According to r2SCAN+U, SrFeF5 [C2/c] has a hole mass (along b) of 3.0 m_e.
At the r2SCAN level, Zn₂Ir₂SrB [P4/mmm] shows a shear modulus of 82.7 GPa, a Young's modulus of 205 GPa, a Poisson ratio of 0.24, a density of 10.2 g/cm³, a hydrostatic bulk modulus of 123 GPa and a universal anisotropy index of 0.72.
According to r2SCAN, CaBaSi [P6̄2m] has an absorption of a small sphere in water (400 to 700 nm) of 16 μm²/μm³ and an absorption of a small sphere in water (700 to 1350 nm) of 3.0 μm²/μm³.
According to r2SCAN+rVV10, InSnS2Br [P21/m] has a nearest neighbours (In–S) of 2.47 Å, a nearest neighbours (In–Br) of 2.53 Å and a nearest neighbours (Sn–S) of 2.65 Å.
At the r2SCAN level, BiZn₃Au₄Sr₂ [P4̄m2] shows a quadrupole coupling size (Bi) of 248 MHz and a highest NQR line (Bi) of 41.3 MHz.
At the r2SCAN level, InCuNiSc [F4̄3m] shows a colour CIELAB (L*) of 75, a colour CIELAB (a*) of 7, a colour CIELAB (b*) of 14 and a colour CIELAB (C*) of 15.
At the r2SCAN level, ZrMg₂Sc₄ [Cmmm] shows an electrons per atom (filled shells, Sc 3d) of 1.9, a band centre from the Fermi level (filled shells, Sc 3d) of -0.93 eV, an electrons per atom (filled shells, Zr 4d) of 3.3 and a band centre from the Fermi level (filled shells, Zr 4d) of -1.11 eV.
At the r2SCAN level, ZnCeGeO [P4/nmm] shows a mean Bader charge (Ce) of 2.00 e, a mean Bader charge (Zn) of 0.17 e, a mean Bader charge (Ge) of -0.89 e and a mean Bader charge (O) of -1.28 e.
At the r2SCAN level, In₃Au₄Ag₂ [C2/m] shows an elastic constant (C46) of -3.8 GPa.
According to r2SCAN, SnZrHfC [P6₃mc] has an elastic constant (C11) of 250 GPa, an elastic constant (C12) of 66.6 GPa, an elastic constant (C13) of 98.0 GPa, an elastic constant (C33) of 254 GPa and an elastic constant (C44) of 98.1 GPa.
At the r2SCAN level, Ce3Cu4Sn4 [Immm] shows a volume of 22 Å³ per atom.
At the r2SCAN level, Al₂CuSr₂ [Immm] shows a resistivity times mean free path along worst axis of 43.1 ×10⁻¹⁶ Ω m².